Calculated properties

| Crystal | Symmetry | Case | Functional | Remark | Result |
|---|---|---|---|---|---|
| chalcopyrite-type ZnGeP2 | - | -1.5% isotropic strain within the (001) plane | SCAN | - | strain energy 4.475 meV/atom; mean in-plane stress (negative in compression) -2.341 GPa |
| Be3CdSe2Te2 | R3m, #160 | - | DFT-r2SCAN | - | volume per atom 22.7 Å³/atom |
| SrTa2O6 | P-31m | - | PET-OMAD-S (machine-learned potential) | - | bulk modulus K 98 GPa |
| Mg2CdO3 | P-3m1, #164 | under 6 GPa | DFT-r2SCAN | - | theoretical bandgap 2.85 eV |
| CsBrF2 | Pnnm, #58 | - | r²SCAN+D4 | - | min. optical phonon freq. at Γ (imag. as negative) 24.24 cm-1; orientationally averaged electronic relative permittivity εr,∞ 2.303; direction-averaged n(0) 1.517 |
| Cs2Ca2SbBi | P4mm, #99 | - | rev-vdW-DF2 | doubtful | harmonic average of the effective mass of holes over crystal directions 2.347 m0 |
| Hf2SiN4 | P-3m1 | - | SevenNet-0 (machine-learned potential) | doubtful: the cell is unstable against strain in DFT | isotropic shear modulus μ (Hill approximation) 31.16 GPa; VRH Young's modulus 88.00 GPa; elastic modulus C11 221.3 GPa; elastic modulus C12 119.5 GPa; elastic modulus C13 130.5 GPa; elastic modulus C33 324.0 GPa |
| lakargiite (CaZrO3) | - | - | HSE03 | - | theoretical bandgap 5.38 eV |
| MgCdV2O7 | C2, #5 | - | HSE03 | - | theoretical bandgap 3.95 eV |
| Ta2AuZn | Cmm2, #35 | - | HSEsol+SOC | - | theoretical bandgap 0.00 eV |
| Cr8Al3B | P422, #89 | - | MACE-MPA-0 (machine-learned potential) | without LO-TO splitting | highest phonon wavenumber at q = 0 (without LO–TO splitting) 561 cm-1 |
| Zn3CdO2S2 | C2, #5 | - | DFT-PBEsol | - | volume per atom 16.1 Å³/atom |
| Cs2OsO2Br4 | C2/m, #12 | - | DFT-PBEsol | - | theoretical bandgap 1.59 eV |
| NbS2Cl2 | C2/m, #12 | - | SG4 | doubtful: it includes the strain energy of another functional's geometry | formation energy -1.06 eV atom⁻¹ |
| Ga4AlP2As3 | R3m, #160 | - | DFT-HSE06 | - | min. optical phonon freq. at Γ (imag. as negative) 48.85 cm-1 |
| Al7P2As3Sb2 | R3m, #160 | ε_biax = +3% in the (10-10) plane, all other strains zero | PET-MAD-S 1.6 (machine-learned potential) | - | strain energy 20.09 meV/atom; mean in-plane stress (negative in compression) 4.250 GPa |
| LiScAuGa | F-43m, #216 | with the lattice vectors of LiScAuAl | SCAN0 | - | theoretical minimum vertical band gap 2.284 eV |
| InAl2NAs2 | P3m1, #156 | - | DFT-r2SCAN | - | formation energy -0.47 eV atom⁻¹ |
| MgLuNO | Pmma, #51 | - | MACE-MPA-0 (machine-learned potential) | - | isotropic shear modulus μ (Hill approximation) 55.50 GPa; VRH Young's modulus 145.5 GPa; Poisson's ratio from the Hill-averaged bulk and shear moduli 0.311; longitudinal sound velocity vl (polycrystalline) 5.397 km s⁻¹; transverse wave speed cT in a polycrystalline solid 2.825 km s⁻¹; Debye temperature ΘD from the average sound velocity 393.3 K |
| Mg4ZnCdAs4 | Cm, #8 | - | DFT-PBEsol | - | me* 0.24 m0 |
| Rb2PdSe2 | Immm, #71 | with the lattice vectors of Cs2PdSe2 | DFT-HSE06 | - | theoretical bandgap 1.74 eV |
| In4AlP4As | Imm2, #44 | ε_biax = +3% in the (010) plane, all other strains zero | DFT-PBEsol | without LO-TO splitting | highest phonon wavenumber at q = 0 (without LO–TO splitting) 365 cm-1 |
| TiCuAl | P63/mmc, #194 | - | MACE-MPA-0 (machine-learned potential) | - | formation energy -0.31 eV atom⁻¹ |
| Ga2Al4N5P | P3m1 | +1.5% biaxial strain in the (11-20) plane | HSEsol+SOC | - | theoretical bandgap 0.00 eV |